1. V_O + N near the interface of amorphous HfO$_2$ on single-layer WS$_2$, distance from interface 1 into the amorphous HfO$_2$: 1.1 Å: HISS (remark: one site in one model; shallow levels aren't counted; the defect moves or rebonds away from this site; a more oxidized form may be more stable) stable charge q (E$_F$ at the ML WS$_2$ VBM) 3 e, stable charge state with the Fermi level at the conduction band minimum of monolayer WS$_2$ -1 e